Calculations on CaSrS4 (P4/nbm, no. 125) with PET-OMAD-S (machine-learned potential) (remark: without LO-TO splitting) yield a highest phonon wavenumber at q = 0 (without LO–TO splitting) of 471 1/cm. Calculations on Ti3SrBa2O9 (Amm2, no. 38) with DFT-r2SCAN (remark: doubtful: it includes the strain energy of another functional's geometry) yield a formation energy per atom of -3.46 eV atom⁻¹. Calculations on Zn2RbCl5 (C2, no. 5) with WC yield an electron band mass of 0.43 mₑ. Calculations on La2ZnPtO6 (R-3) with DFT-PBEsol yield a shear sound speed (polycrystalline) of 2.479 km s⁻¹ and a Debye characteristic temperature from elastic data of 359.7 K. Calculations on CuCd2GaS4 (I-42m) (-1.5% uniaxial strain along [001]) with GLLB-SC yield an electron band mass of 0.17 mₑ. Calculations on CrMgRbCsH6 (P3m1, no. 156) (ferromagnetic configuration) with DFT (LDA) yield a total magnetic moment per atom of 0.20 μB per atom. Calculations on Zr2I4BrCl (Pm) (at 1.5 GPa) with r2SCAN+D3(BJ) yield a volume of 33.2 Å3/atom. Calculations on La2Pd2Sn (P4/mbm) with DFT-PBEsol (remark: without LO-TO splitting) yield a highest phonon wavenumber at q = 0 (without LO–TO splitting) of 152 1/cm. With DFT-PBEsol, we obtain for Sn5Pb3Si2 (Imm2) (-3% biaxial strain in the (010) plane) a volume of 32.3 Å3/atom. Calculations on CuBaTeO6 (P312, no. 149) with MACE-MPA-0 (machine-learned potential) (remark: without LO-TO splitting) yield a highest phonon wavenumber at q = 0 (without LO–TO splitting) of 621 1/cm. With r2SCAN+D3(BJ), we obtain for Zn7Cu (Fmmm) (-4.5% biaxial strain in the (010) plane, other dimensions held) a theoretical VBM–CBM gap of 0.00 eV. With DFT-PBEsol, we obtain for Pb3SnSe4 (Cmmm) a polycrystalline shear modulus in the Voigt-Reuss-Hill approximation of 30.16 GPa, an E_VRH of 76.35 GPa, a Poisson's ratio (Voigt–Reuss–Hill average) of 0.266, a polycrystalline longitudinal elastic wave velocity vl of 3.467 km s⁻¹, a shear sound speed (polycrystalline) of 1.958 km s⁻¹ and a Debye characteristic temperature from elastic data of 213.9 K.